Within HSE06, the (11-20) surface of SrCuBi [P-6m2] (9.1 Å film) (remark: doubtful: it includes the strain energy of another functional's geometry) is found to have a surface energy of 0.68 J/m2. Within SevenNet-l3i5 (machine-learned potential), the (010) surface of In2PAs [Cm] (10.6 Å film) is found to have a surface energy of 0.50 J/m2. The (10-11) surface of Ni3Cu2 [R-3m] (6.4 Å film) was studied in PBEsol, where its surface energy equals 2.40 J/m2. Within PET-OMat-S (machine-learned potential), the (100) facet of Hf2Rh2Au [P4/mbm] (3.7 Å film) is found to have a surface energy of 1.59 J/m2. The (10-10) facet of UCuGa [P63/mmc] (15.8 Å film) was studied in PET-OMat-S (machine-learned potential), where its surface energy equals 1.29 J/m2. The (11-20) facet of delafossite ScCuO2 [R-3m] (9.6 Å film) was studied in HSE06, where its surface energy equals 1.08 J/m2. Within vdW-DF2, the (10-10) surface of ZrV2 [P63/mmc] (13.4 Å film) (remark: doubtful: it includes the strain energy of another functional's geometry) is found to have a surface energy of 1.83 J/m2. Within MACE-MPA-0 (machine-learned potential), the (100) facet of LaAg2Al2 [I4/mmm] (9.0 Å film) is found to have a surface energy of 0.97 J/m2. Within rVV10, the (001) facet of TiTaSn [I4/mmm] (7.3 Å film) is found to have a surface energy of 0.97 J/m2. Within mBEEF, the (110) surface of Ti2CrIr [Fm-3m] (8.6 Å film) (remark: doubtful: it includes the strain energy of another functional's geometry) is found to have a surface energy of 2.23 J/m2. Within r²SCAN, the (001) facet of La2NiAgZn [P21/m] (20.7 Å film) is found to have a surface energy of 0.73 J/m2. Within r2SCAN+D3(BJ), the (100) facet of BaCu2P2 [P4/nmm] (4.2 Å film) is found to have a surface energy of 0.88 J/m2. Within PBEsol, the (100) facet of YNiAl2 [Cmmm] (10.4 Å film) is found to have a surface energy of 1.66 J/m2. Within PET-OMAD-S+D3(BJ) (machine-learned potential), the (010) facet of B5P2AsSb2 [Imm2] (3.4 Å film) is found to have a surface energy of 1.28 J/m2. Within N12, the (11-20) facet of Mg2CdHgSe4 [P3m1] (10.7 Å film) (remark: doubtful: it includes the strain energy of another functional's geometry) is found to have a surface energy of 0.24 J/m2. Within MS-B86bl, the (10-11) facet of AgCu8 [R-3] (7.6 Å film) (remark: doubtful: it includes the strain energy of another functional's geometry) is found to have a surface energy of 1.69 J/m2.